gas-phase reaction CH3C(O)OH + SiH(OSiH3)3 → H2 + Si(OSiH3)3(OC(O)(CH3)), second reactant: a molecular model of a hydride; surface modeled: silica | PBE0-D3(BJ)//ωB97X-D3(BJ) (remark: not checked against measurements) | activation enthalpy at 298 K relative to the separated reactants on the singlet surface 67.1 kJ/mol